Within MACE-MPA-0 (machine-learned potential), a neutral O vacancy (next to 1 Ge and 2 Sn) in SnGeO4 [Pnc2] (24-atom cell, from the pure elements) is found to have a defect formation enthalpy ΔH_f of 3.88 eV. Within PBE, a neutral vacant oxygen site (site 1 of 3) in O5Ta2 [Pbam] (supercell of 28 atoms, under tantalum-rich conditions) (remark: doubtful: it includes the strain energy of another functional's geometry) is found to have a defect formation enthalpy ΔH_f of 1.96 eV. Within PBE, a neutral vacant boron site (site 1 of 2) in B4GeLi [Pmmm] (24 atoms per supercell, pure elements as reference) is found to have a defect formation enthalpy ΔH_f of 1.15 eV. A neutral vacant strontium site in ordered Ca0.75Sr0.25 [Pm-3m] (supercell of 32 atoms, under strontium-rich conditions) was studied in r2SCAN, where its defect formation enthalpy ΔH_f equals 1.39 eV. Within PW91, a neutral vacant iron site in half-Heusler FeNbSb (24 atoms per supercell, pure elements as reference) (remark: doubtful: it includes the strain energy of another functional's geometry) is found to have a defect formation enthalpy ΔH_f of 2.67 eV. A neutral Se vacancy (next to 1 Ge and 2 Sn) in Sn2GeSe6 [C2/m] (27-atom cell, from the pure elements) was studied in PET-OMAD-S+D3(BJ) (machine-learned potential), where its defect formation enthalpy ΔH_f equals 0.98 eV. A neutral vacant nickel site in BNi2 [I4/mcm] (supercell of 24 atoms, under boron-rich conditions) was studied in SevenNet-0 (machine-learned potential), where its defect formation enthalpy ΔH_f equals 0.68 eV. Within PBEsol, a neutral vacant molybdenum site (next to 6 S) in ordered MoS1.5Se0.5 [P3m1] (24 atoms per supercell, pure elements as reference) (remark: doubtful: it includes the strain energy of another functional's geometry) is found to have a defect formation enthalpy ΔH_f of 6.95 eV. Within PBE, neutral lithium in an interstitial position in ordered Hf0.25Zr0.75O2 [Amm2] (24 atoms per supercell, pure elements as reference) (remark: doubtful: it includes the strain energy of another functional's geometry) is found to have a defect formation enthalpy ΔH_f of 1.98 eV. A neutral vacant nitrogen site (site 2 of 2) in CHf4N3 [Cmmm] (32 atoms per supercell, pure elements as reference) was studied in PET-MAD-S 1.6 (machine-learned potential), where its defect formation enthalpy ΔH_f equals 3.54 eV. Within PBEsol, neutral oxygen in an interstitial position in GeMgN2 [P3m1] (biaxial ε_∥ = +1.6%, (0001) plane in the ordered lattice's basis, cell size 36 atoms, μ_i at pure-element values) is found to have a defect formation enthalpy ΔH_f of -0.40 eV. A neutral vacant chlorine site in rock-salt ClTl [Fm-3m] (supercell of 32 atoms, under thallium-rich conditions) was studied in r2SCAN, where its defect formation enthalpy ΔH_f equals 1.18 eV. Within WC, a neutral vacant selenium site in BiSeTeTl [R3m] (28 atoms per supercell, pure elements as reference) (remark: doubtful) is found to have a defect formation enthalpy ΔH_f of 1.90 eV. Within rVV10, a neutral Hf vacancy in Ti3HfCN3 [P4/mmm] (32-atom cell, from the pure elements) (remark: doubtful: it includes the strain energy of another functional's geometry) is found to have a defect formation enthalpy ΔH_f of 4.40 eV. Within PW91, a neutral Se-on-Sn antisite in a sheet of ZrSnSe4 (36-atom cell, from the pure elements) (remark: doubtful: it includes the strain energy of another functional's geometry) is found to have a defect formation enthalpy ΔH_f of 1.61 eV. Within LDA, neutral antisite aluminum on the scandium sublattice in ordered Sc0.5Al0.5N [R-3m] (+2% biaxial strain in the (0001) plane (cubic {111}), 32-atom supercell, referenced to the pure elements) is found to have a defect formation enthalpy ΔH_f of 1.91 eV.